[hybrid DFT (HSE06)] Y_Hf defect in a Mo(110)/monoclinic HfO2(010)/Mo(110) capacitor (O excess of 5.6 nm⁻²), in monoclinic HfO2, 10.5 Å from the outermost electrode layer at interface 2, site with 7 O nearest neighbours, areal density 9.4×10¹³ cm⁻² (remark: one site in one model; a hybrid's energy for a metal is a doubtful reference; not checked against measurements): formation enthalpy at the electrode's Fermi level, hcp yttrium and hcp hafnium references = -0.31 eV
[hybrid DFT (HSE06)] La on Hf's site in a stack of monoclinic HfO2(010) between TiN(001) electrodes with 3.7 more O per nm², in monoclinic HfO2, 8.4 Å from the outermost electrode layer at interface 1, site with 7 O nearest neighbours, areal density 9.4×10¹³ cm⁻² (remark: one site in one model; a hybrid's energy for a metal is a doubtful reference; not checked against measurements): ΔE_form (Fermi level of the electrode, dhcp La and hcp Hf reference phases) = 1.38 eV